Simulation summary

compound & symmetry & theory & absorption cross section per unit volume of a small sphere in water from 400 to 700 nm [μm²/μm³] & absorption cross section per unit volume of a small sphere in water from 700 to 1350 nm [μm²/μm³] \\
\hline
As$_2$HfNbTe$_2$ & No. 44 & DFT-r2SCAN & 8.8 & 5.7 \\
Au$_3$Y & No. 194 & DFT-r2SCAN & 29 & 3.5 \\
AuBaGa & No. 187 & DFT-r2SCAN & 38 & 7.1 \\
CoInRhZr & No. 216 & DFT-r2SCAN & 10 & 5.3 \\
Mg2MoRh5B2 & P4/mbm & DFT-r2SCAN & 11 & 5.3 \\
Al$_{13}$V & No. 12 & DFT-r2SCAN & 5.8 & 1.8 \\
ZrIr6Zn5 & Cmmm & DFT-r2SCAN & 14 & 7.5 \\
Ba$_2$CaTe$_4$Y & No. 10 & r2SCAN+rVV10 & 2.2 & 13 \\
MgRh3B2 & P6/mmm & DFT-r2SCAN & 19 & 6.1 \\
Al$_2$Ca$_3$Mg$_7$ & No. 166 & DFT-r2SCAN & 18 & 3.1 \\
Ba$_2$Ga$_3$Si & No. 187 & DFT-r2SCAN & 14 & 8.1 \\
FeNi$_4$Pt$_4$ & No. 139 & DFT-r2SCAN & 13 & 3.2 \\
Cu$_2$Sn$_4$Y$_3$ & No. 12 & DFT-r2SCAN & 12 & 4.7 \\
In$_2$Mg$_5$Pd$_2$Zn & No. 127 & DFT-r2SCAN & 12 & 2.0 \\
Al$_2$Pt$_2$Zn & No. 164 & DFT-r2SCAN & 20 & 6.8 \\
InMgPtRh & No. 216 & DFT-r2SCAN & 20 & 7.0 \\
Al$_2$NiSi$_2$ & No. 71 & DFT-r2SCAN & 12 & 6.2 \\
SrCa2Ge6 & P6/mmm & DFT-r2SCAN & 16 & 10 \\
Cr$_5$MnSi$_2$ & No. 115 & DFT-r2SCAN & 9.5 & 3.3 \\
Al$_2$Ga$_5$Zn$_4$ & No. 71 & DFT-r2SCAN & 3.6 & 1.2 \\
Ba$_2$S$_6$ScTi & No. 166 & DFT-r2SCAN & 14 & 4.9 \\
Sc2IrGa2 & P4/mbm & DFT-r2SCAN & 15 & 5.9 \\
Au$_4$Ba$_2$Bi$_3$Sn & No. 115 & r2SCAN+rVV10 & 18 & 6.2 \\
La$_2$Pt$_3$Y$_2$ & No. 199 & DFT-r2SCAN & 23 & 4.8 \\